1. IF in P21/c: HSE06+D3(BJ) calculated E$_g$ (direct) 2.351 eV
2. cubic Al1 O4 Ta1 in F-43m, same cell size and shape as AlVO$_4$: HSE06 calculated E$_g$ (direct) 6.561 eV
3. monoclinic As1 Ir2 Sb1 Se2 in P2$_1$: r2SCAN0 calculated E$_g$ (direct) 2.969 eV
4. Zr2TaNbO8F2 in P2, +0.75% biaxial strain in the (001) plane: r2SCAN+D3(BJ)-ATM calculated E$_g$ (direct) 3.716 eV
5. monoclinic I1 Lu1 Mo1 O4 in C2/m: optB88-vdW calculated E$_g$ (direct) 0.380 eV
6. tetragonal Cl5 Cs2 I1 Sn1 in I4mm: N12 calculated E$_g$ (direct) 1.898 eV
7. K2TaNbO6 in Imm2, -1% biaxial strain in the (010) plane: HSE06 (remark: doubtful: the cell's symmetry or starting geometry may have kept it from a lower structure) calculated E$_g$ (direct) 3.145 eV
8. double perovskite MgLa$_2$GeO$_6$, +3% strain applied along the [11-20] axis: r²SCAN calculated E$_g$ (direct) 4.800 eV